DFT results

DFT-HSE06 gives F on O's site next to Zr on Y's site in cubic Y2O3 [Ia-3] (in its lowest form at each charge) (remark: not checked against measurements) a relaxation volume at charge +1, Fermi level at the top of the valence band of -2.2 Å³ and a charge-state +1 relaxation volume, Fermi level pinned to the conduction band edge of 2.4 Å³.
DFT-HSE06 gives a Nb-for-Hf substitution neighboring a S-for-O substitution in monoclinic hafnium dioxide (ground-state structure at each charge state q) (remark: not checked against measurements) a relaxation volume at charge +1, Fermi level at the top of the valence band of 0.5 Å³, a charge-state +1 relaxation volume, Fermi level pinned to the conduction band edge of 0.6 Å³, a sensitivity of the defect formation energy to biaxial tensile strain in the (001) plane, charge state +1, electron chemical potential at the VBM of -176 meV/% and a first derivative of the defect formation energy with respect to tensile strain, [100] uniaxial stress, q = +1, Fermi level pinned at the top of the valence band of 41 meV/%.
DD-r²SCAN predicts that a Zr-for-Si substitution neighboring interstitial O in α-quartz silicon(IV) oxide [P3₂21] (ground-state structure at each charge state q) (remark: depends on the cell's size; not checked against measurements) has a relaxation volume at charge -2, Fermi level at the top of the valence band of 40.6 Å³, a charge-state -2 relaxation volume, Fermi level pinned to the conduction band edge of -0.7 Å³, a sensitivity of the defect formation energy to biaxial tensile strain in the (001) plane, charge state -2, electron chemical potential at the VBM of -172 meV/%, a strain derivative of the defect formation energy for uniaxial stress along [100] (tensile strain positive), charge state -2, E_F at the VBM, minimum over defect orientations of -160 meV/% and a maximum strain derivative of the defect formation energy over orientations, uniaxial tension along [100], charge state -2, Fermi level at the VBM of 25 meV/%.
DFT-r2SCAN gives a Ga-for-Al substitution neighboring a Zr-for-Al substitution in alpha-aluminium oxide [R3̄c] (ground-state structure at each charge state q) (remark: not checked against measurements) a relaxation volume at charge -1, Fermi level at the top of the valence band of 22.0 Å³, a charge-state -1 relaxation volume, Fermi level pinned to the conduction band edge of 14.1 Å³, a sensitivity of the defect formation energy to biaxial tensile strain in the (001) plane, charge state -1, electron chemical potential at the VBM of -732 meV/% and a first derivative of the defect formation energy with respect to tensile strain, [100] uniaxial stress, q = -1, Fermi level pinned at the top of the valence band of -258 meV/%.